Calculated properties

| Formula | System | Method | Remark | Minimum principal static relative permittivity | Second-largest eigenvalue of the total (electronic + ionic) dielectric tensor | Largest principal zero-frequency dielectric constant |
|---|---|---|---|---|---|---|
| Al-substituted rutile TiO2 (16-f.u. supercell, 2 Al_Ti, 1 oxygen vacancy) | lowest arrangement found, (110) film strained 50% of the way to the lattice of RuO2, space group Cm, the ideal rutile cell's axes a ≤ b, single domain at 0 K and fixed strain | LDA | the same calculation in r2SCAN+rVV10 missed its lab check; the rutile cell can't hold a distortion that may lower it; for one orientation of the dopants; the cell is polar, so this may be a frozen ferroelectric's response; undoped rutile TiO2 comes out much too soft | 65.1 | 86.0 | 154 |
| perovskite-structured KNbO3 | (001) film at +2% biaxial strain, space group Amm2, pseudocubic axes a ≤ b, single domain at 0 K and fixed strain | r²SCAN+rVV10 with PBEsol's Born charges and ε∞ | this method missed its lab check; the cell is polar, so this may be a frozen ferroelectric's response | 15.5 | 23.4 | 103 |